formula  symmetry  case  theory  remark  result
Mg-Ag-Al compound MgAg₆Al  P4/mmm  point defect V_Al×, 32-atom supercell, referenced to the pure elements  PET-OMat-S (machine-learned potential)  -  formation energy 0.97 eV
gold gallium antimonide Au₈Ga₂Sb  C2/m  -  HISS  -  density of states within about 0.4 eV of the Fermi energy 0.233 states/eV per atom
WMo₂Ge₃Si₃  Cm  point defect V_Ge× (next to 3 Mo, 5 Si and 2 W), calculated in a cell of 27 atoms  MS1  -  density of states within about 0.4 eV of the Fermi energy 0.380 states/eV per atom
tantalum vanadium carbide TaV₅C₆  C2/m  (010) facet, 13.3 Å thick film  HSE06  -  computed E_gap 0.00 eV
lanthanum tantalum nitride LaTa₂N₄  Cmcm  point defect V_Ta×, 42-atom supercell, referenced to the pure elements  HSE06  doubtful: it includes the strain energy of another functional's geometry  formation energy 4.65 eV
Ge5Si3  Amm2  -  evGW0@r²SCAN  -  computed width of the largest electronic gap close to E_F 0.751 eV; computed occupied-unoccupied gap 0.751 eV
calcium tin nitride Ca₄Sn₂N  I4₁/amd  point defect P_N, 1-in-4 replacement  HSE06  -  ΔE_sub 0.35 eV
calcium bismuth antimonide Ca₃Bi₂Sb  P3̄1m  point defect Sbᵢ×, 36-atom supercell, referenced to the pure elements  r²SCAN+D3(BJ)-ATM  doubtful  formation energy 0.82 eV
monoclinic BaBiO3  C2/m  C substituting for O (3-fold site), 8.33% C  r2SCAN  -  length of lattice vector a 10.65 Å; lattice constant b 6.154 Å; cell length c 6.274 Å; mean dopant-site bond length (CN = 2) 2.206 Å; volumetric strain based on volume per atom -0.083 %
Sr-Zn-In-Ga compound SrZn₂InGa  I4mm  (100) facet, 4.4 Å thick film  r2SCAN  -  density of states within about 0.2 eV of the Fermi energy 0.564 states/eV per atom
lanthanum copper oxide LaCu₂O₄  I4₁/a  point defect Cd_Cu, 1-in-8 replacement  r2SCAN  doubtful: the cells may differ in a second way, such as a distortion that only some of them made, so their differences needn't come from the stated change  density of states within about 0.4 eV of the Fermi energy 0.112 states/eV per atom; spin polarization near E_F 50.38 %; largest local spin magnetic moment μ_spin 0.585 Bohr magnetons
vanadium chloride VCl₃  P3̄1m  -  HSE06+D3(BJ)  -  computed occupied-unoccupied gap 2.523 eV; largest local spin magnetic moment μ_spin 1.834 Bohr magnetons